First-principles data

r2SCAN+U (on a learned potential's structures, which DFT didn't relax again where its forces were small, with any size correction from that potential's own relaxations) predicts that potassium iron(II) fluoride (KFeF3) (space group Cmmm) has a migration energy for vacancy-mediated F diffusion along the most favorable pathway of 0.278 eV.
DFT (r2SCAN) predicts that Sr2CuAl7 (space group P4mm) (elements: metals) has a lowest antisite pair formation energy of -0.17 eV.
DFT (r2SCAN) gives HfW31 (space group Fm-3m) a calculated density of 19.05 g/cm^3, an energy relative to the most stable decomposition products of 10 meV/atom, an atomization energy per atom of 7.92 eV/atom and a density of states at the Fermi energy of 0.32 per eV per atom.
hybrid DFT (HSE06) gives calcium indate (CaIn2O4) (space group P-6) a net spin moment of 0.00 μB/atom.
optB86b-vdW gives S2Sb2Te (space group R3m) a volume of 26.8 Å³ per atom.
DFT (r2SCAN) gives the (111) surface plane of CuMnPt6 (space group Fm-3m) (remark: on the Pt3Cu side of (111), C next to Pt, H to Cu and Pt) an adsorption energy ΔE_ads of CH4 dissociated into neighboring fragments, calculated with r2SCAN of 0.16 eV.
DFT (r2SCAN) gives TaNb4W4 (space group I4/mmm) a volume of 16.9 Å³ per atom.
r2SCAN+rVV10 predicts that Ba3LaS4 (space group P2/c) has a K_0 of 55 GPa.
the study of adsorption in HSE06+D4 (starting from r2SCAN's structures) gives the (110) surface plane of c-boron arsenide an adsorption energy ΔE_O calculated with HSE06+D4 of -0.05 eV, an adsorption energy ΔE_S calculated with HSE06+D4 of -0.69 eV and a HSE06+D4 adsorption energy difference (O minus S) of 0.638 eV.
r2SCAN+rVV10, with faces that a learned potential relaxed and DFT didn't predicts that CaO5Si2 (space group P-1) has an E_f (5 nm NP, from slabs relaxed by MLIP, not DFT) of -3.083 eV/atom.
hybrid DFT (HSE06) gives GaSnSbO6 (space group P42nm) a theoretical band-gap energy of 3.03 eV.
r2SCAN+rVV10 predicts that S2SmTl (space group R-3m) has a volume of 26.8 Å³ per atom.
r2SCAN+rVV10 predicts that NbS24Ti7 (space group Cm) (remark: the magnetic order is undecided) has a net spin moment of 0.02 μB/atom.
hybrid DFT (HSE06) gives olivine-type Mg2Se4Sn a theoretical band-gap energy of 2.36 eV.
DD-r2SCANH with spin-orbit coupling predicts that CaZnSi2P4 (space group I-4) has a theoretical band-gap energy of 1.88 eV.
hybrid DFT (HSE06) predicts that Pr15TmI16O80 (space group C2) (remark: 4f levels left out) has a theoretical band-gap energy of 3.16 eV.
DFT (r2SCAN) gives the (001) surface plane of Bi16O40S7Si (space group P1) a surface formation energy of 0.50 J m⁻².
DFT (r2SCAN) gives AuSbSr2 (space group Fm-3m) a calculated density of 6.69 g/cm^3 and an atomization energy per atom of 3.46 eV/atom.
DFT (r2SCAN) predicts that AgNb14O36 (space group Immm) has a volume of 14.1 Å³ per atom.
the study of doping limits (r2SCAN, against HSE06's band edges) gives Sr5Sn2P6 (space group Pbam) an n-type dopability limit below the conduction-band minimum (CBM) of -0.645 eV and a lowest Fermi level attainable by p-type doping, referenced to the VBM of 0.25 eV.
r2SCAN+rVV10 predicts that the (141) surface plane of CuHg2Te3 (space group Imm2) has a surface formation energy of 0.38 J m⁻².
r2SCAN+rVV10 with independent particles and HSE06's gap, at 589 nm gives K2P2Sn (space group Ibam) (gap: HSE06, wavelength: 589, thickness: 500) a sub-direct-gap refractive index n(589 nm) of 2.66 and a double refraction at 589 nm (if that is longer than the direct-gap wavelength) of 0.369.
DFT (r2SCAN) predicts that the (10-14) surface plane of BaCu4Ge2 (space group R-3m) has a surface formation energy of 0.95 J m⁻².
hybrid DFT (HSE06) gives CaCdP2Sr (space group Cmc21) a theoretical smallest valence-to-conduction band separation at the same k-point of 1.86 eV and a theoretical SOC-corrected band gap of 1.79 eV.
r2SCAN+rVV10 gives C6H4O4N2 (space group P21/c) a net spin moment of 0.00 μB/atom.
r2SCAN+rVV10, against HSE06's band edges gives the N interstitial in wurtzite-stannite Ag2HgS4Sn a position of the defect's donor level below E_CBM of 0.65 eV and a depth of the defect's deepest level from the nearer band edge of 0.38 eV.
DFT (r2SCAN) predicts that Ge3Hf5 (space group P63/mcm) (remark: −2.83 eV and −3.37 eV on other faces) has a F adsorption energy (r2SCAN) of -3.011 eV.
hybrid DFT (HSE06) predicts that LiNb2O5 (space group Cmcm) has a net spin moment of 0.00 μB/atom.
DFT (r2SCAN) gives the (230) surface of Cu2CdSiSe3S (space group Pmn21) (remark: perhaps lowered by a distortion) a surface formation energy of 0.30 J m⁻².
DFT (r2SCAN) predicts that the (10-11) surface plane of Au2Ba3 (space group R-3) has a workfunction of 2.47 eV.
r2SCAN+rVV10 gives the (10-10) surface plane of AsNb3Te3 (space group P63/m) a workfunction of 4.93 eV.
r2SCANh predicts that Be2GeP4Si (space group I-4) has a formation energy per atom of -0.41 eV/atom.